Simulation summary

Formula  Case  Functional  Remark  Result
amorphous multicomponent oxide with In, Ga and Zn cations in a mole ratio of 2:1:1  O atom (bonded to 1 In, 1 Ga and 2 Zn; 2.84 Å from the defect) at interstitial H (charge -1; as H on metal; nearest metals Zn at 1.6 Å, In at 2.1 Å, Ga at 2.7 Å, Zn at 2.8 Å and In at 3.2 Å)  DFT-r2SCAN  such values missed their lab check; a learned potential made the glass; usually not the lowest form at this charge  quadrupole coupling C_Q of ¹⁷O 3.17 MHz; field-gradient asymmetry η 0.62
amorphous multicomponent oxide with In, Ga and Zn cations in a mole ratio of 1:1:2  O atom (bonded to 1 In, 1 Ga and 1 Zn; 3.29 Å from the defect) at interstitial H (charge -1; as a hydroxyl; nearest metals Zn at 2.4 Å, Zn at 2.5 Å, Zn at 2.6 Å, In at 2.8 Å and Zn at 3.1 Å)  DFT-r2SCAN  such values missed their lab check; a learned potential made the glass; it may ionize in a larger cell; metals trap two of the electrons, and in HSE06 such forms are almost never as stable as charge +1  quadrupole coupling C_Q of ¹⁷O 4.97 MHz; field-gradient asymmetry η 0.27
In₂O₃ in the amorphous state  O atom (bonded to 4 In at 2.13 to 2.41 Å), defect-free, quenched sample 4  HSE06 on r2SCAN geometries  such values missed their lab check; a learned potential made the glass  quadrupole coupling C_Q of ¹⁷O -1.21 MHz
underdense amorphous InGaZnO₄ of density 5.24 g/cm³  O atom (bonded to 2 In and 1 Ga; 2.09 Å from the defect) at interstitial H (charge -1; as a hydroxyl; nearest metals Zn at 2.7 Å, In at 2.7 Å, Ga at 3.0 Å, Ga at 3.1 Å and In at 3.2 Å)  DFT-r2SCAN  such values missed their lab check; a learned potential made the glass; metals trap two of the electrons, and in HSE06 such forms are almost never as stable as charge +1; includes a lasting rearrangement of the glass  quadrupole coupling C_Q of ¹⁷O 4.53 MHz; field-gradient asymmetry η 0.57
amorphous In-Ga-O with In:Ga = 3:1  O atom (bonded to 2 In and 1 Ga; to 3 In and 1 Ga without the defect; 1.90 Å from the defect) at an O vacancy (charge +2; the missing O was bonded to 2 In and 1 Ga; nearest metals In at 2.5 Å, In at 2.6 Å, Ga at 2.9 Å, Ga at 3.1 Å and In at 3.5 Å)  LAK on r2SCAN geometries  such values missed their lab check; a learned potential made the glass  quadrupole coupling C_Q of ¹⁷O 3.57 MHz
amorphous In-Ga-Zn oxide (In:Ga:Zn = 1:1:4)  O atom (bonded to 3 Ga; 2.83 Å from the defect) at an O vacancy (charge +2; the missing O was bonded to 1 In, 1 Ga and 2 Zn; nearest metals Zn at 1.7 Å, Zn at 2.1 Å, Ga at 2.3 Å, In at 2.7 Å and Zn at 3.1 Å)  LAK on r2SCAN geometries  such values missed their lab check; a learned potential made the glass  quadrupole coupling C_Q of ¹⁷O 5.31 MHz
amorphous multicomponent oxide with In, Ga and Zn cations in a mole ratio of 5:1:3  O atom (bonded to 4 In; to 3 In and 1 Zn without the defect; 3.42 Å from the defect) at interstitial H (charge -1; as a hydroxyl; nearest metals Ga at 2.4 Å, In at 2.4 Å, In at 2.7 Å, Ga at 2.9 Å and In at 2.9 Å)  LAK on r2SCAN geometries  such values missed their lab check; a learned potential made the glass; the structure isn't a minimum in HSE06; metals trap two of the electrons, and in HSE06 such forms are almost never as stable as charge +1; includes a lasting rearrangement of the glass  quadrupole coupling C_Q of ¹⁷O -1.92 MHz
amorphous multicomponent oxide with In, Ga and Zn cations in a mole ratio of 2:1:2  O atom (bonded to 1 In, 1 Ga and 1 Zn; 2.60 Å from the defect) at an O vacancy (charge +2; the missing O was bonded to 1 In and 2 Ga; nearest metals Ga at 2.6 Å, In at 2.7 Å, Ga at 2.8 Å, Zn at 3.3 Å and Ga at 3.3 Å)  LAK on r2SCAN geometries  such values missed their lab check; a learned potential made the glass  quadrupole coupling C_Q of ¹⁷O 4.23 MHz
amorphous In-Ga-Zn oxide (In:Ga:Zn = 1:3:2)  O atom (bonded to 1 In and 2 Ga; 3.11 Å from the defect) at an O vacancy (charge 0; the missing O was bonded to 2 In and 1 Ga; nearest metals Ga at 1.6 Å, In at 1.7 Å, In at 2.2 Å, Zn at 2.7 Å and Ga at 2.7 Å)  DFT-r2SCAN  such values missed their lab check; a learned potential made the glass  quadrupole coupling C_Q of ¹⁷O 6.05 MHz; field-gradient asymmetry η 0.40
amorphous In-Ga-Zn oxide (In:Ga:Zn = 3:1:2)  O atom (bonded to 2 In and 1 Ga at 1.85 to 2.13 Å), defect-free, quenched sample 4  r2SCAN with semicore states  such values missed their lab check; a learned potential made the glass  quadrupole coupling C_Q of ¹⁷O 4.19 MHz
amorphous multicomponent oxide with In, Ga and Zn cations in a mole ratio of 1:2:1  O atom (bonded to 1 In, 1 Ga and 1 Zn; 2.75 Å from the defect) at interstitial H (charge +1; as a hydroxyl; nearest metals Zn at 2.4 Å, Ga at 2.4 Å, In at 2.4 Å, Ga at 2.8 Å and In at 2.8 Å)  LAK on r2SCAN geometries  such values missed their lab check; a learned potential made the glass  quadrupole coupling C_Q of ¹⁷O 5.19 MHz
amorphous In-Zn oxide (In:Zn = 1:5)  O atom (bonded to 4 Zn; 3.15 Å from the defect) at interstitial H (charge +1; as a hydroxyl; nearest metals Zn at 2.4 Å, Zn at 2.4 Å, Zn at 2.4 Å, Zn at 2.5 Å and Zn at 2.5 Å)  HSE06 on r2SCAN geometries  such values missed their lab check; a learned potential made the glass  quadrupole coupling C_Q of ¹⁷O 2.61 MHz
amorphous Ga-Zn-O with Ga:Zn = 2:1  O atom (bonded to 3 Ga at 1.81 to 1.97 Å), defect-free, quenched sample 2  DFT-r2SCAN  such values missed their lab check; a learned potential made the glass  quadrupole coupling C_Q of ¹⁷O 4.63 MHz; field-gradient asymmetry η 0.55
amorphous In-Ga-O with In:Ga = 1:5  O atom (bonded to 2 In and 2 Ga at 1.86 to 2.36 Å), defect-free, quenched sample 1  r2SCAN with semicore states  such values missed their lab check; a learned potential made the glass  quadrupole coupling C_Q of ¹⁷O -3.21 MHz
amorphous multicomponent oxide with In, Ga and Zn cations in a mole ratio of 5:1:6  O atom (bonded to 3 In and 1 Zn at 1.94 to 2.20 Å), defect-free, quenched sample 1  r2SCAN with semicore states  such values missed their lab check; a learned potential made the glass  quadrupole coupling C_Q of ¹⁷O 2.82 MHz
amorphous multicomponent oxide with In, Ga and Zn cations in a mole ratio of 2:2:1  O atom (bonded to 3 In and 1 Ga; 3.67 Å from the defect) at interstitial H (charge +1; as a hydroxyl; nearest metals Ga at 2.3 Å, Ga at 2.5 Å, Ga at 2.6 Å, In at 2.7 Å and In at 3.5 Å)  HSE06 on r2SCAN geometries  such values missed their lab check; a learned potential made the glass; includes a lasting rearrangement of the glass  quadrupole coupling C_Q of ¹⁷O -3.42 MHz